Simulation summary

We ran DD-PBE0 on HSE06 geometries on B on Si's site next to C on Si's site in beta-Si3N4 in P63/m (charge +1, spin 1, about Cs symmetry, nucleus: N with 3 Si at 1.73 to 1.75 Å, 2.79 Å from the atom with the most spin, mean of 2 alike) and found that its isotropic hyperfine parameter A_iso of ¹⁴N is 2.38 MHz, its ¹⁴N dipolar HFCC A_dip (A∥ = A_iso + 2A_dip) is 1.68 MHz, its ¹⁴N quadrupole coupling constant e²qQ/h is -1.98 MHz and its Voronoi spin population of the atom is 0.053 electrons.
When an N atom (in C6H6N; bonded to H and C, and to Zr of the surface) of the adsorbed product of the step OH* + aniline → NHPh* + H2O on OH-terminated m-ZrO₂(1̄11) (4.5 bridging OH nm⁻²) (areal coverage of 0.75 per square nanometer) is calculated with r2SCAN on r2SCAN+rVV10 geometries (remark: the product may have lower forms), the ground-state q_Bader(N) is -1.38 e, the Bader charge on N in the core-hole state, including the charge of the hole is -1.29 e and the increase in the adsorbate's Bader electron population with the core hole (an overestimate of the charge transfer) is 0.26.
We ran r2SCAN+rVV10 on a Ru monomer at a triangular-microfacet B step of Ru(0001) with every third edge atom replaced by Mn (remark: this method missed its lab check on metal adatoms; the program warned about an electronic state; functionals disagree on its spin; the added element's arrangement is assumed) and found that its ΔE_ads at the bottom of the step, from the free atom (negative for exothermic adsorption) is -5.843 eV.
When gaseous Cu(PMe3) (name: (trimethylphosphine)copper) is calculated with ωB97M-V//ωB97X-D3(BJ), the cation energy change on optimisation from the neutral molecule's geometry is -0.11 eV.
We ran ωB97M-V/C-PCM//B3LYP-D4 on the aqueous cleavage of the Ge-H bond of GeH(GeH3)2-H (a cluster model of germanium) by H3PO4 (3 further explicit waters, etchant at 1 mol/L, direct path with no adduct) (remark: this method missed its lab check) and found that its ΔGRC relative to isolated reactants (T = 25 °C) is 43.0 kJ mol⁻¹, its Gibbs free energy of activation for Ge–O bond formation, Ge–H bond cleavage and 3 H transfers at 25 °C relative to the separated reactants is 161.2 kJ mol⁻¹ and its Gibbs free energy change from the separated reactants to the product complex at 25 °C is 21.2 kJ mol⁻¹.
When the etch step (*O)2SiF2 + HCOOH(g) → (*O)SiF2(OCHO) + *OH (HCOOH breaking the Si-O back bond) on α-quartz SiO₂(0001) with a geminal silanol density of 9.7 × 10^14 OH/cm² (surface area of 1.44 nm² per cell) is calculated with HSE06-D3(BJ)//r2SCAN+rVV10 (remark: not checked against measurements), the adsorption energy before reaction (negative if bound) is -0.74 eV, the reaction energy referenced to the separated reactants is 0.75 eV and the reaction energy relative to the separated reactants, at the most favorable site found is 0.18 eV.
When Ti₂GaN MAX phase (r2SCAN-optimized geometry) is calculated with PBEsol + Boltzmann transport with a constant mean free path (remark: the same calculation in r2SCAN missed its lab check), the 1/(e·abs(mean RH)) at 295 K is 1.78 ×10²² cm⁻³ and the Hall mobility per nm of mean free path at 295 K is 2.18 cm2/V·s.
When a free-standing (0001) film of 6 cation layers cut from wurtzite (P63mc) GaN (2×2 cell, with 3 × (OH⁻ added on the positive face and H⁺ added on the negative face) per 35 Å² cell) is calculated with r2SCAN+rVV10 (remark: not checked against measurements), the mean bond distance from N to its 3 nearest-neighbor cations at the surface the polarization points away from is 1.88 Å, the mean QTAIM charge of N coordinated by 3 cations at the negative-polarization surface is -1.60 e, the mean metal–NH distance for NH bonded to 3 metal atoms at the negative polar face is 1.96 Å and the average Bader charge qB of NH bridging 3 cations on the negatively polarised face is -1.10 e.
When Cu_i at the 30° As-core Shockley partial in gallium(III) arsenide in F4̄3m, cubic (Burgers vector 1/6⟨112⟩, line along ⟨110⟩, glide plane (111), core structure: glide set, with its core atoms paired along the line, one defect per 16.0 Å of line) is calculated with dielectric-dependent r2SCAN hybrid on r2SCAN geometries (remark: the same calculation in r2SCAN missed its lab check in Si; includes the potential of a charged line, which depends on the cell), the defect–dislocation binding energy at midgap EF, q = -1 at the core and q = +1 in the bulk, positive for attraction is 1.33 eV.
We ran rev-vdW-DF2//r2SCAN+rVV10 on the reaction Si2H6(g) → SiH3* + SiH3* (dissociative adsorption) at the two atoms of one dimer (bare Si and bare Si) on H-terminated Si(001)-(2×1) apart from the reaction site, with one subsurface C atom directly below the reaction site (A = 2.36 nm² per surface cell) (remark: r2SCAN+rVV10 missed its lab check on barriers; a lower path may exist) and found that its transition-state energy relative to the adsorbed state is 0.53 eV, its ETS − E(separated reactants) is 0.07 eV, its barrier for the reverse reaction is 2.57 eV and its overall kinetic barrier (largest cumulative energy climb between any state and a later one) is 0.53 eV.
We ran DFT-HSE06 on interstitial C near the interface of SiO₂ on the polar faces of 4H-SiC (2.4 Å into the 4H-SiC from interface 2, the C face, (000-1), of 4H-SiC against SiO2, bonded to 2 C at charge +2, bonded to 2 C + 2 Si at charge -2) (remark: one site in one model; this method missed its lab check; includes rebonding) and found that its vertical +2 → +1 trap level referenced to the VBM of 4H-SiC is 1.86 eV, its relaxation energy after the vertical transition from charge +2 to +1 is 0.73 eV, its vertical +1 → +2 trap level referenced to the VBM of 4H-SiC is 0.12 eV, its relaxation energy after the vertical transition from charge +1 to +2 is 1.00 eV and its mass-weighted structural difference between the equilibrium geometries in charge states +2 and +1 is 1.4 amu^½ Å.
When the recoil ejection of Cl from the surface of initially bare TiN(100), then modified (N replaced by 3 Cl: 1.4 per nm²) (topmost Cl, bonded to 1 surface Ti atom, initial velocity along the outward normal, 0.71 nm² supercell, T = 0 K) is calculated with r2SCAN+rVV10 on r2SCAN geometries (remark: not checked against measurements), the unrelaxed binding energy of Cl (cost of removal as a neutral atom, all atoms fixed) is 4.42 eV.